Crystal & Space group & Case & Theory & Remark & Result \\
\hline
NiSi$_2$(111)/TiN(111) coincidence interface with Si and N terminations respectively, Cu on a Si site & - & solute on the most open Si site, one per 0.88 nm², 7:12 cell match, 10.9° rotation, TiN strain -2.8% and -2.8% & r2SCAN meta-GGA & not checked against measurements; an idealized interface, with no sites tried inside the TiN & segregation energy from a substitutional site in bulk NiSi2 (negative if bound) 1.27 eV \\
gaseous Ir(PF3)3 & - & name: tris(trifluorophosphine)iridium & binary-encounter-Bethe (BEB) theory on G0W0 levels//ωB97X-D3(BJ) & not checked against measurements & total electron-impact ionization cross section at 50 eV 20.6 Å²; total electron-impact ionization cross section at 70 eV 23.3 Å²; total electron-impact ionization cross section at 100 eV 24.2 Å²; total electron-impact ionization cross section at 200 eV 21.3 Å²; total electron-impact ionization cross section at 500 eV 13.7 Å²; total electron-impact ionization cross section at 1000 eV 8.62 Å² \\
CCHCCH(O)CH$_2$CH$_2$CC adsorbate on Ir(100) & - & - & rev-vdW-DF2 & - & shortest bond from adsorbate C to surface Ir 1.94 Å; shortest bond from adsorbate O to surface Ir 2.07 Å; longest C-C bond length within the adsorbate 1.55 Å; C-O bond length within the adsorbate 1.44 Å \\
amorphous In-Ga-Zn-O (In:Ga:Zn = 3:2:1) & - & O atom (bonded to 2 In, 1 Ga and 1 Zn at 1.86 to 2.23 Å), melt-quench model no. 4, without defects & r2SCAN meta-GGA & such values missed their lab check; a learned potential made the glass & quadrupole coupling C_Q of ¹⁷O -2.06 MHz; field-gradient asymmetry η 0.76 \\
clean Cu(100) & - & Hf atom (bonded to 4 Cl, and to 5 Cu of the surface) of intact adsorbed HfCl4, at a coverage of 0.99/nm² & PBEsol ΔSCF on r²SCAN+rVV10 geometries & not checked against measurements; less sure for a transition metal in a compound & core-level Hf 4f7/2 binding-energy shift (relative to Hf bonded to 4 Cl in gaseous HfCl4, after adding the adsorbate-free surface's work function) -3.48 eV \\
freestanding (010)-oriented Hf$_{0.5}$Zr$_{0.5}$O$_2$ thin film 6 cation layers thick, cut from the ferroelectric orthorhombic Pca2_1 phase & - & P along c, Hf and Zr ordered on alternate planes, 2 NH substituted for as many O per 27 Å² on each face & HSE06 on r²SCAN+rVV10 geometries & not checked against measurements; the bare film is only metastable; sensitive to the arrangement of H & change in ionisation energy from the bare film (from the bulk band edge, mean of both faces) -1.59 eV \\
VSi2 & P6222 & free-standing 1.13 nm thick (10-10) film, 17 atomic layers, both faces Si-terminated and cut 0.64 Å above the next Si layer & PBEsol on rescaled r²SCAN geometries & functionals differ widely on its moments & largest atomic magnetic moment 0.00 μB \\
β-phase Si$_3$N$_4$(0001) (areal densities: OH 6.0 nm⁻², NH 6.0 nm⁻²) & - & ordered monolayer of the silanetriol C6H3F5O3Si (O-H* + R-Si(OH)3 → O-Si(OH)2R* + H2O, R = pentafluorophenyl), Γ = 4 molecules nm⁻², 2/cell & rev-vdW-DF2 & the silanes aren't cross-linked & mean number of bonds to the surface 1 per molecule; mean bond length from the molecule's Si to the surface's O 1.64 Å \\
H$_3$O⁺-assisted hydrolysis of GeH$_3$–SiH$_3$ (a cluster mimicking SiGe) at the Ge–Si bond in water & - & 3 additional explicit water molecules, 1 M etchant, direct pathway without adduct formation & ωB97M-V/SMD//B3LYP-D4 & this method missed its lab check & electronic energy of the reactant complex relative to the separated reactants -20.0 kJ/mol; electronic energy of the transition state relative to the separated reactants (Ge-O forms, Ge-Si breaks and 2 H transfers) 155.5 kJ/mol; electronic energy of the product complex relative to the separated reactants -20.1 kJ/mol \\
reaction RuCp2* → Ru(Cp)* + (Cp)* on Ru(10-15) precovered with 8.9 O per nm² & - & surface cell area 1.69 nm² & r²SCAN+rVV10//rev-vdW-DF2 & the same calculation in rev-vdW-DF2 missed its lab check on clean surfaces' barriers; the layer has a lower arrangement that the search missed; the layer rearranges into a higher form than its reference, and a lower one may exist; the search may have missed a lower arrangement of the layer & energy of the transition state relative to the gas-phase reactant -2.36 eV; energy of the transition state less that on the clean surface, both relative to the gas 1.41 eV \\
4H-silicon carbide & P6$_3$mc, no. 186 & complex formed by a germanium-on-silicon substitution and a magnesium-on-silicon substitution ($\mathrm{Ge_{Si}}$–$\mathrm{Mg_{Si}}$), hk configuration on Si sites, total magnetic moment 1 μ_B for q = -1 and 0 μ_B for q = -2 & HSE06 hybrid DFT & the pair isn't bound at some charges; from an extrapolated curve; such barriers missed their lab check, and real ones can be far lower & classical capture barrier from the configuration-coordinate curves (hole capture at charge -2) 0.74 eV \\
hexagonal NbN (niobium nitride) & P$\bar{6}$m2, no. 187 & iron-on-nitrogen substitution ($\mathrm{Fe_{N}}$) & r2SCAN meta-GGA & - & Bader charge of Fe -0.55 e; magnetic moment of Fe 1.42 μB; relaxation volume 10.5 Å³; shortest Fe-Nb distance 2.34 Å; shortest Fe-N distance 2.92 Å \\
amorphous oxide of In and Ga in the atomic ratio 1:5 & - & O atom (neighbours Ga at 1.87 Å (which has 5 O), Ga at 1.88 Å (4 O), Ga at 1.96 Å (4 O); 2.87 Å from the defect) at an O vacancy (charge +2; the missing O was bonded to 2 In and 2 Ga; nearest metals Ga at 2.0 Å, In at 2.4 Å, In at 3.0 Å, Ga at 3.1 Å and In at 3.3 Å), 1 eV line broadening, absolute energy scale set by the measured peak of ZnO & LAK with a full core hole on r²SCAN geometries & such values missed their lab check; a learned potential made the glass; includes a lasting rearrangement of the glass & onset of the O K-edge absorption (where the cross-section reaches 0.25 Mb) 532.23 eV; centroid of the O K-edge absorption (over 528 to 548 eV) 538.73 eV; peak energy of the O K-edge absorption (1st of 4 peaks) 534.0 eV; peak energy of the O K-edge absorption (2nd of 4 peaks) 536.7 eV; peak energy of the O K-edge absorption (3rd of 4 peaks) 538.2 eV; peak energy of the O K-edge absorption (4th of 4 peaks) 541.6 eV \\
amorphous In-Ga-Zn oxide (In:Ga:Zn = 1:1:2) & - & O atom (bonded to 1 In, 1 Ga and 2 Zn; 2.59 Å from the defect) at an O vacancy with one H 2.4 Å away (charge -1; as H on metal; the missing O was bonded to 1 In, 1 Ga and 2 Zn; the metals nearest to the vacant site are Zn at 1.5 Å, Zn at 1.6 Å, In at 2.0 Å, Ga at 3.0 Å and Ga at 3.6 Å) & r2SCAN meta-GGA & such values missed their lab check; a learned potential made the glass; it may ionize in a larger cell; metals trap two of the electrons, and in HSE06 such forms are almost never as stable as charge +1; includes a lasting rearrangement of the glass & quadrupole coupling C_Q of ¹⁷O 2.48 MHz; field-gradient asymmetry η 0.84 \\
substitutional carbon (C_O) with additional hydrogen near the a-HfO$_2$/a-InGaZn$_4$O$_7$ heterointerface & - & 0.2 Å into the a-HfO$_2$ from interface 1 & HSE06 hybrid DFT & one site in one model; one charge is only metastable; the passivant doesn't stay bonded at the defect; includes a wider rearrangement of the stack; this method missed its lab check & transition level above valence band of amorphous InGaZn4O7 (+5/+4) 3.88 eV \\
amorphous In-Ga-Zn-O (In:Ga:Zn = 4:1:1) & - & O atom (bonded to 3 In; 2.84 Å from the defect) at an O vacancy (charge 0; the missing O was bonded to 4 In; nearest metals In at 1.6 Å, In at 1.9 Å, In at 2.0 Å, In at 2.7 Å and In at 3.6 Å) & LAK on r²SCAN geometries & such values missed their lab check; a learned potential made the glass & quadrupole coupling C_Q of ¹⁷O 3.92 MHz \\